formula; symmetry; system; method; remark; result
V2O(PO4); I41/amd; (110) surface, terminated by half a layer of OP over V2O4; r2SCAN meta-GGA; -; "shift of the outer P atoms toward the vacuum, relative to the slab midplane -0.05 Å; shift of the outer O atoms toward the vacuum, relative to the slab midplane -0.17 Å"
Cs3(HSeO4)(SeO4); P21/m; (100) surface, ending in 2 Cs over 2 O; r2SCAN meta-GGA; -; γ_surf 0.15 J/m^2
tetragonal zircon BiVO4; I41/amd; point defect O_i, at the defect's most favorable μ limit; r2SCAN with HSE06 band edges; -; E_form (E_F at midgap) 2.37 eV
hexagonal Laves phase TiFe2; -; dilute Si impurity; r2SCAN meta-GGA; "it replaces Fe; with a chemical potential of -0.18 eV for the replaced atom"; solution energy referenced to the solute's elemental chemical potential -1.58 eV
(10-11)-oriented NiAs-type RhBi surface; P63/mmc; terminated by half a layer of Rh over Bi; r2SCAN meta-GGA; -; work function Φ 4.18 eV
(BixV1−x)2Te3 (x = 0.9585); R-3m; configurationally random alloy; r2SCAN+rVV10; -; "mixing energy 3.5 meV per atom; regular solution parameter Ω 0.219 eV per shared site; net magnetic spin moment μ_spin 0.03 μB/atom; ρ 7.54 g cm⁻³; V/V_Vegard − 1 0.2 %"
MgPdPt2O6; Cmmm; point defect N_O, lattice site 8p, (x, y, z) = (0.21, 0.37, 0), equilibrated with the compound's predicted decomposition products; r2SCAN with HSE06 band edges; -; "E_form at the VBM (q = +1) 2.42 eV; E_form at the VBM (q = 0) 2.58 eV; E_form at the VBM (q = -1) 3.77 eV"
Ag2In2Te3S; C2; Te vacancy, site 2a at 0 0.73 0; HSE06 hybrid DFT; further charges may be stable; "ε(2+/0) − E_v 0.29 eV; E_c − ε(2+/0) 0.77 eV"
(101)-oriented La3CuO2S3 surface; Pnma; terminated by S over La and S; r2SCAN meta-GGA; -; shift of the outer S atoms toward the vacuum, relative to the slab midplane -0.12 Å
(001)-oriented Sr8PtSi2O14 surface; C2; terminated by SrO over O; r2SCAN meta-GGA; -; "shift of the outer Sr atoms toward the vacuum, relative to the slab midplane -0.32 Å; shift of the outer O atoms toward the vacuum, relative to the slab midplane -0.09 Å"
Ca5Ga6O14; Cmc21; Mg on Ga's site, site 8b at 0.24 0.1 0.27; r2SCAN with HSE06 band edges; -; "ε(0/−) − E_v 1.51 eV; E_c − ε(0/−) 3.39 eV"
chalcopyrite AgInSe2; I-42d; -; r2SCAN+rVV10 with HSE06 band edges; -; "p-type Fermi-level pinning energy relative to the valence band maximum -0.02 eV; E_C − E_F at the n-type dopability limit -0.13 eV"